A neutral S vacancy (site 3 of 4) in Cd7S4Se3 (R3m) (42-atom cell, from the pure elements) was studied in GAM (remark: doubtful: it includes the strain energy of another functional's geometry), where its formation energy equals 1.81 eV.
Within r2SCAN, a S_As center in monoclinic Ca5As4P4 (C2/m) (1 in 8) is found to have a calculated widest gap near the Fermi level of 0.433 eV and a calculated gap between filled and empty levels of 0.000 eV.
The (010) surface of orthorhombic Y6PtZn5 (Cmmm) (7.4 Å film) was studied in PBEsol, where its density of states within about 0.2 eV of the Fermi level equals 0.948 states/eV per atom.
Within HSE06, a neutral Cu vacancy (6-fold site) in Cu5Sn (F-43m) (24-atom cell, Cu-rich) (remark: doubtful: it includes the strain energy of another functional's geometry) is found to have a formation energy of 0.49 eV.
The (11-20) surface of La2FeSnO6 (R-3) (5.8 Å film) was studied in PBEsol (remark: not the ground state), where its electron affinity equals 4.20 eV.
Within B3PW91, a V_Cd^× center (site 5 of 5) in trigonal Cd5ZnS5Te (P3m1) (36-atom cell) is found to have a calculated gap between filled and empty levels of 0.000 eV.
The (110) surface of cubic MnRuCoSn (F-43m) (8.6 Å film) was studied in PBEsol, where its magnetic moment equals 0.98 μB per atom.
A neutral Sc vacancy (next to 2 In and 10 Sc) in Sc7In (Fm-3m) (32-atom cell) was studied in PBEsol, where its density of states within about 0.4 eV of the Fermi level equals 1.589 states/eV per atom.
Within HSE06+D3(BJ), YHI2 (R3m) is found to have a bulk modulus of 32 GPa.
triclinic CaSc2Zr3N6 (P-1) was studied in vdW-DF2, where its density of states within about 0.4 eV of the Fermi level equals 0.213 states/eV per atom.
Within r2SCAN, a Fe_Ge center in cubic MnCo2Ge (Fm-3m) (1 in 8) is found to have a density of states within about 0.4 eV of the Fermi level of 0.388 states/eV per atom, a spin polarisation near the Fermi level of 55.07 %, a net spin moment of the cell of 44.03 μB and a largest spin moment on one atom of 3.232 μB.
Within DSH, monoclinic CaZrTi2O7 (C2) is found to have a calculated widest gap near the Fermi level of 7.123 eV and a calculated gap between filled and empty levels of 7.123 eV.